DFT (r2SCAN) gives NiTi6N4 [I4/mmm] a formation energy of -1.51 eV per atom.

r²SCANh gives Mg9Si5 [P63/m] a formation energy of -0.13 eV per atom.

DFT (r2SCAN) gives LaPrAl [P63/mmc] a formation energy of -0.26 eV per atom.

DFT (r2SCAN) predicts that NdCu2Ga2 [I4/mmm] has a formation energy of -0.45 eV per atom.